- tetragonal BaNbO2N in P4/mmm: r2SCAN shifted to the HSE06 gap refractive index at long wavelengths 2.91, electronic permittivity 8.48, refractive index at 589 nm 3.08, birefringence at long wavelengths 1.039, birefringence at 589 nm 1.831, onset of direct absorption at 1 per μm 1.24 eV
- hexagonal Zr3Rh2PtAl3 in P-62m: r2SCAN meta-GGA states at the Fermi level 0.47 per eV per atom